| crystal | space group | system | functional | adsorption energy of H2O by r2SCAN [eV] | adsorption energy of NH3 by r2SCAN [eV] | adsorption energy of H2O less that of NH3 by r2SCAN [eV] |
|---|---|---|---|---|---|---|
| W7ReSi4 | P4/mmm | (001) surface, slab: large | DFT-r2SCAN | -0.92 | -1.53 | 0.61 |